DFT results

- Cd1 S4 Zn3 [P-43m], neutral Zn vacancy defect (Vac_{Zn}), Zn-rich regime: r²SCAN net moment change 0.0 μ_B